First-principles data

SnGe$_3$S$_4$ (space group #6) by rev-vdW-DF2 → hole mass (harmonic mean over directions) 0.434 m_e
Pb$_4$CdSnTe$_6$ (space group #164) by DFT-LDA → hole mass (harmonic mean over directions) 0.181 m_e
B$_6$N$_5$Sb (space group #155) by GFN1-xTB (tight binding) (remark: doubtful: it relaxed to a cell whose proportions differ from the given one's by over 8%) → hole mass (harmonic mean over directions) 0.664 m_e, shear modulus (Hill average) 77.91 GPa, Young's modulus (Hill average) 196.3 GPa, elastic constant C11 718.6 GPa, elastic constant C12 267.0 GPa
BaSrTi$_2$O$_6$ (space group #99) by DFT (PBEsol) (remark: doubtful) → hole mass (harmonic mean over directions) 1.148 m_e